Computed values

## bare bixbyite In2O3(111), ligand transfer O* + Htfac → O-H* + tfac* (tfac = trifluoroacetylacetonate), which hands tfac to a top In atom (originally bonded to 5 O), 1.78 nm² cell
r2SCAN+rVV10 results
remark: not checked against measurements; no saddle was found; the barrier from the intact adsorbed state is unknown
E_a from the initial state of the path: 0.00 eV

## Si(001)-(2×1):H surface, apart from the reacting sites, reaction AsH3(g) → AsH2* + H* (dissociative adsorption) at the two atoms of one dimer (bare Ge and bare Ge), 2.36 nm² simulation cell
rev-vdW-DF2//r2SCAN+rVV10 results
remark: r2SCAN+rVV10 missed its lab check on barriers
surface reaction barrier from the adsorbed reactant, E_act: 0.64 eV
transition-state energy relative to the separated reactants: 0.00 eV
ΔE‡_rev: 1.72 eV

## bare TiN(100), reaction MoCl5 → MoCl4* + Cl* at a full inhibitor layer of butanal (bound by butanal → C4H7O* + ½ H2; 5.6 per nm²), 1.78 nm² cell
optB88-vdW//r2SCAN+rVV10 results
remark: not checked against measurements; from a constrained structure, not a true saddle; the adsorbed precursor is ionized, so this holds only at about one per cell; the inhibitors move aside, over an unknown barrier; the top may be a constrained point on the way into the layer
E_TS − E_IS, with the adsorbed state as initial state (IS): 0.64 eV

## Si(100)(2×1)-H, one H atop each dimer atom, etch step (*Si)2(*SiH)SiH + CF2(g) → (*Si)(*SiH)SiH-CF2-*Si (CF2 inserting into the Si-Si back bond), in-plane supercell area: 1.18 nm2
RPBE//r2SCAN+rVV10 results
remark: r2SCAN+rVV10 missed its lab check on barriers
forward activation barrier starting from the adsorbed reactant: 0.46 eV
transition-state energy relative to the separated reactants: 0.65 eV
activation barrier in the reverse direction: 1.59 eV
max_(i<j) (E_j − E_i) along the reaction path: 0.65 eV

## clean (001) facet of m-WO₃, etch step CH3Cl(g) → CH3 (on 1 O) + Cl (on 1 W) (CH3Cl breaking its C-Cl bond), in-plane supercell area: 1.08 nm2
HSE06-D3(BJ)//r2SCAN+rVV10 results
remark: not checked against measurements
forward activation barrier starting from the adsorbed reactant: 2.14 eV
transition-state energy relative to the separated reactants: 1.46 eV
activation barrier in the reverse direction: 1.53 eV
max_(i<j) (E_j − E_i) along the reaction path: 2.14 eV

## amorphous Al₂O₃ (7.2 F nm⁻²), ligand transfer F* + SiHCl(CH3)2 → Cl* + SiHF(CH3)2, which hands Cl to a top Al atom (originally bonded to 2 O and 2 F), in-plane supercell area: 1.11 nm2
rev-vdW-DF2//r2SCAN+rVV10 results
remark: r2SCAN+rVV10 missed its lab check on barriers; one patch of a glass that a learned potential made; the barrier may be largely the molecule's release from another site; the surface is metastable, as it has a lower form
forward activation barrier starting from the adsorbed reactant: 0.91 eV
transition-state energy relative to the separated reactants: 0.14 eV
E_a,rev (from the adsorbed products): 0.58 eV

## dried a-SiO₂ with strained, exposed Si sites and 1.4 free OH/nm², reaction GeCl4 → GeCl3* + Cl* (opening one of the surface's Si-O bonds), 1.45 nm² periodic slab model
optB88-vdW//r2SCAN+rVV10 results
remark: r2SCAN+rVV10 missed its lab check on barriers; one patch of a glass that a learned potential made; the slab has a lower form
E_TS − E_IS, with the adsorbed state as initial state (IS): 0.59 eV
transition-state energy relative to the separated reactants: -0.15 eV

## bare (111) face of copper, reaction Si2Cl6 → Si2Cl5* + Cl*, 0.88 nm² periodic slab model
r2SCAN+rVV10 results
remark: this method missed its lab check on barriers; a lower, reacted state exists
E_TS − E_IS, with the adsorbed state as initial state (IS): 0.67 eV

## O-Ru(PhEt)(Et-chd·H)* on a-TiO₂ (4.1 OH per nm²), formed by reaction of Ru(PhEt)(Et-chd) with O-H*, reaction Ru(PhEt)(Et-chd·H)* + H2 → Ru(Et-chd·H)(H2)* + PhEt (with the co-reactant's H-H bond parted), 1.46 nm² periodic slab model
r2SCAN+rVV10 results
remark: not checked against measurements; a lower path may exist; from a constrained structure, not a true saddle; one patch of a glass that a learned potential made; the precursor's own reaction is doubtful
E_TS − E_IS, with the adsorbed state as initial state (IS): 0.44 eV
transition-state energy relative to the separated reactants: 0.35 eV

## a-Si₃N₄ surface bearing 4.3 NH₂ groups and 4.3 NH groups per nm², reaction pyrrole → NC4H4* + H* (by N-H scission, opening one of the surface's Si-N bonds), 1.16 nm² periodic slab model
optB88-vdW//r2SCAN+rVV10 results
remark: r2SCAN+rVV10 missed its lab check on barriers; a lower path may exist; its edge-sharing tetrahedra may be unusually reactive; one patch of a glass that a learned potential made; the slab has a lower form
E_TS − E_IS, with the adsorbed state as initial state (IS): 1.48 eV
transition-state energy relative to the separated reactants: 0.67 eV

## bare TiSi₂ (C54) (001), reaction Si(nPr)(OMe)3 → Si(nPr)(OMe)2* + OMe* (Si(nPr)(OMe)3 = trimethoxy(propyl)silane), 1.57 nm² periodic slab model
optB88-vdW//r2SCAN+rVV10 results
remark: r2SCAN+rVV10 missed its lab check on barriers; a lower, reacted state exists; includes a rearrangement of the surface; the slab has a lower form
E_TS − E_IS, with the adsorbed state as initial state (IS): 0.11 eV

## Pt(111) surface, no adsorbates or surface termination groups, reaction Ru(dmbd)(CO)3 → Ru(dmbd)(CO)2* + CO* (dissociative adsorption; dmbd = 2,3-dimethylbutadiene), 1.07 nm² simulation cell
RPBE//r2SCAN+rVV10 results
remark: r2SCAN+rVV10 missed its lab check on barriers; its electronic state is in doubt
surface reaction barrier from the adsorbed reactant, E_act: 0.11 eV
transition-state energy relative to the separated reactants: 0.05 eV
ΔE‡_rev: 0.64 eV

## bare (110) face of tungsten, reaction HfCp(OMe)3 → Hf(OMe)3* + C5H5* (HfCp(OMe)3 = (cyclopentadienyl)trimethoxohafnium), 1.13 nm² periodic slab model
optB88-vdW//r2SCAN+rVV10 results
remark: r2SCAN+rVV10 missed its lab check on barriers
E_TS − E_IS, with the adsorbed state as initial state (IS): 1.41 eV
transition-state energy relative to the separated reactants: -1.97 eV

## otherwise H-covered Ge(001)-2×1, reaction SiH3CH3(g) → SiH2CH3* + H* (dissociative adsorption) at the two atoms of one dimer (bare Ge and bare Ge), 2.56 nm² cell
HSE06-D3(BJ)//r2SCAN+rVV10 with a ωB97M-V cluster correction results
remark: r2SCAN+rVV10 missed its lab check on barriers
surface reaction barrier from the adsorbed reactant, E_act: 0.86 eV
transition-state energy relative to the separated reactants: 0.29 eV
ΔE‡_rev: 2.12 eV
ΔE‡_overall, largest rise from any state to a subsequent one: 0.86 eV

## Ir(111) at zero adsorbate coverage, etch step ClF3(g) → Cl (on 3 Ir) + 3 F (each on 1 Ir) (ClF3 breaking its Cl-F bond), in-plane supercell area: 1.02 nm2
r2SCAN+rVV10 results
remark: not checked against measurements; no saddle was found
E_a from the initial state of the path: 0.00 eV

## amorphous Si₂N₂O surface terminated with 1.7 NH₂, 3.4 OH and 3.4 NH groups per nm², reaction N-H* + B2H6 → N-B2H5* + H2, 1.18 nm² periodic slab model
rev-vdW-DF2//r2SCAN+rVV10 results
remark: r2SCAN+rVV10 missed its lab check on barriers; a lower path may exist; its edge-sharing tetrahedra may be unusually reactive; one patch of a glass that a learned potential made; other bonds change too; the slab has a lower form
E_TS − E_IS, with the adsorbed state as initial state (IS): 1.27 eV
transition-state energy relative to the separated reactants: 0.92 eV
maximum barrier from a local minimum on the reaction path: 1.37 eV